First-principles data

1. CoAl (space group Pm-3m), on the lattice of RuAl: r²SCAN magnetic moment per atom 0.2 μ_B/atom